{"formula": "Cd5SSeTe3", "sg": "R3m", "xc": "HSE06 hybrid DFT", "calculated E_g (direct) [eV]": 0.996}